Crystal  Symmetry  Case  Method  Remark  Result
TeS  P1  -3% biaxial strain parallel to (001)  PET-OMat-S+D3(BJ) (machine-learned potential)  -  E(ε) − E(0) 4.632 meV per atom; ⟨σ$_∥$⟩ (tension positive) -1.002 GPa
LiIn$_2$SbTe$_2$  I$\bar{4}$m2  +1.5% biaxial strain parallel to (110)  PBEsol+D3(BJ)  -  E(ε) − E(0) 1.359 meV per atom; ⟨σ$_∥$⟩ (tension positive) 0.540 GPa
MoPt$_3$  Pmmn  -1.6% biaxial strain parallel to (100)  PET-OMat-S (machine-learned potential)  -  E(ε) − E(0) 12.28 meV per atom; ⟨σ$_∥$⟩ (tension positive) -8.398 GPa
KMgCuS$_2$  P2/c  under +4.5% shear between [001] and [010]  DFT-PBEsol  -  E(ε) − E(0) 2.339 meV per atom; τ 0.726 GPa
CuAl  Pm-3m  +2.4% biaxial strain in the (001) plane  DFT-HSE06  doubtful  E(ε) − E(0) 0.309 meV per atom
zinc-blende GaAs  F-43m  +1.2% uniaxial strain along [111]  PET-OMat-S+D3(BJ) (machine-learned potential)  -  E(ε) − E(0) 1.275 meV per atom; uniaxial stress (tension positive) 1.465 GPa
ZnMoN$_2$  P6$_3$/mmc  -1.5% biaxial strain parallel to (10$\bar{1}$0)  DFT-r2SCAN  -  E(ε) − E(0) 7.786 meV per atom; ⟨σ$_∥$⟩ (tension positive) -8.714 GPa
Pb$_2$Sn$_2$Se$_2$TeS  Cm  uniaxial strain ∥ [010]: -1.6%  DFT-PBEsol  -  E(ε) − E(0) 1.282 meV per atom; uniaxial stress (tension positive) -0.923 GPa
Cs2AuAs  Cmcm  -1.5% biaxial strain in the (001) plane  AM05  -  E(ε) − E(0) 1.724 meV per atom; ⟨σ$_∥$⟩ (tension positive) -0.495 GPa
InAl$_3$P$_2$Sb$_2$  Cm  under +0.75% shear between [010] and [001]  DFT-r2SCAN  -  E(ε) − E(0) 0.160 meV per atom; τ 0.264 GPa
PdPt5Ag2  Immm  -0.8% uniaxial strain along [001]  PET-OMat-S (machine-learned potential)  -  E(ε) − E(0) 0.321 meV per atom; uniaxial stress (tension positive) -0.802 GPa
MgIn$_2$GeN$_4$  I$\bar{4}$2m  -1% biaxial strain parallel to (100)  DFT-PBEsol  -  E(ε) − E(0) 1.554 meV per atom; ⟨σ$_∥$⟩ (tension positive) -1.859 GPa
lead disulfide  I4/mcm  uniaxial strain ∥ [100]: +3.6%  DFT-r2SCAN  -  E(ε) − E(0) 3.422 meV per atom; uniaxial stress (tension positive) 1.295 GPa
CaYIr2Ga  Imm2  +4.5% shear strain between [001] and [100]  PET-MAD-S 1.6 (machine-learned potential)  -  E(ε) − E(0) 5.192 meV per atom; τ 1.882 GPa
Co$_5$Al$_4$Ge  P4/mmm  +1% strain along the [001] axis, no transverse cell relaxation  MACE-MPA-0 (machine-learned potential)  -  E(ε) − E(0) 1.031 meV per atom; uniaxial stress (tension positive) 2.781 GPa
Cd$_3$ZnSTe$_3$  R3m  +1.5% biaxial strain parallel to (11$\bar{2}$0)  DFT-r2SCAN  -  E(ε) − E(0) 3.432 meV per atom; ⟨σ$_∥$⟩ (tension positive) 1.175 GPa
Mn$_3$Pt$_2$  P4/mmm  uniaxial strain ∥ [100]: -2%  DFT-r2SCAN  not the ground state; doubtful  E(ε) − E(0) 3.139 meV per atom; uniaxial stress (tension positive) -3.225 GPa
O3-NaCoO2  R-3m  -1% biaxial strain in the (0001) plane  DFT-r2SCAN  -  E(ε) − E(0) 2.441 meV per atom; ⟨σ$_∥$⟩ (tension positive) -4.200 GPa
RbKAu$_2$SeS  Amm2  +1% biaxial strain in (001), no Poisson relaxation  SCAN+rVV10  -  E(ε) − E(0) 0.671 meV per atom; ⟨σ$_∥$⟩ (tension positive) 0.428 GPa
Li$_7$TaO$_6$  R3  -0.75% biaxial strain parallel to (11$\bar{2}$0)  SevenNet-0 (machine-learned potential)  -  E(ε) − E(0) 0.536 meV per atom; ⟨σ$_∥$⟩ (tension positive) -1.204 GPa
thortveitite-type In2Ge2O7  C2/m  +0.5% biaxial strain in the (001) plane  DFT-PBEsol  -  E(ε) − E(0) 0.361 meV per atom; ⟨σ$_∥$⟩ (tension positive) 0.886 GPa
zinc-blende CdTe  F-43m  +1.6% uniaxial strain along [110]  MS2  -  E(ε) − E(0) 1.026 meV per atom; uniaxial stress (tension positive) 0.606 GPa
antifluorite dilithium telluride  -  -1.5% biaxial strain in (001), no Poisson relaxation  DFT-PBEsol  -  E(ε) − E(0) 2.092 meV per atom; ⟨σ$_∥$⟩ (tension positive) -1.032 GPa
scheelite-type calcium molybdenum oxide  I4$_1$/a  +1% biaxial strain parallel to (001)  MACE-MPA-0 (machine-learned potential)  -  E(ε) − E(0) 1.132 meV per atom; ⟨σ$_∥$⟩ (tension positive) 1.286 GPa
hcp aluminium  -  +1.6% strain along the [0001] axis, no transverse cell relaxation  vdW-DF3-opt1  doubtful  E(ε) − E(0) 1.527 meV per atom
InScAl$_3$N$_5$  R3m  +2.4% strain along the [0001] axis, no transverse cell relaxation  MACE-MPA-0 (machine-learned potential)  -  E(ε) − E(0) 6.859 meV per atom; uniaxial stress (tension positive) 7.258 GPa
Cs$_2$Cd$_2$SPo$_2$  C2/m  +3% strain along the [001] axis, no transverse cell relaxation  DFT-r2SCAN  -  E(ε) − E(0) 2.404 meV per atom; uniaxial stress (tension positive) 0.615 GPa
Mg$_4$Zn$_2$S$_4$TeSe  Cm  under +3% shear between [001] and [010]  DFT-r2SCAN  -  E(ε) − E(0) 1.213 meV per atom; τ 0.547 GPa
CdHg$_2$Zn$_2$Se$_5$  I$\bar{4}$m2  +1% biaxial strain parallel to (001)  PET-OMat-S (machine-learned potential)  -  E(ε) − E(0) 0.856 meV per atom; ⟨σ$_∥$⟩ (tension positive) 0.494 GPa
alpha-trisilicon tetranitride  -  +1.5% biaxial strain parallel to (11$\bar{2}$0)  PET-OMat-S (machine-learned potential)  -  E(ε) − E(0) 6.544 meV per atom; ⟨σ$_∥$⟩ (tension positive) 6.604 GPa
Nb$_2$MoZn  P4/mmm  uniaxial strain ∥ [110]: -0.75%  PET-OMat-S (machine-learned potential)  -  E(ε) − E(0) 0.591 meV per atom; uniaxial stress (tension positive) -1.437 GPa
ilmenite cadmium metastannate  -  +1.2% biaxial strain parallel to (10$\bar{1}$0)  DFT-r2SCAN  -  E(ε) − E(0) 2.464 meV per atom; ⟨σ$_∥$⟩ (tension positive) 2.512 GPa